Computed values

[r²SCAN] ScTe [P6₃/mmc, No. 194], uniaxial [0001] strain of +3%, laterally clamped: mean distance to the nearest neighbour = 2.956 Å, shortest distance from Te to its first shell of neighbours = 2.937 Å, longest distance from Te to its first shell of neighbours = 3.012 Å